1. In5SbAs2P2 in C2, (30-2) surface: r²SCAN+rVV10 E_vac − E_VBM 5.1 eV
2. iron chromium sulfide (20-1) in C2/m, no. 12: RPBE RPBE adsorption energy of H 0.20 eV
3. TaNiPt₂ in I4/mmm, no. 139: r²SCAN atomic volume 14 Å3/atom
4. Ge7V3O20 in Cmmm: r²SCAN+U formation energy -2.1 eV/atom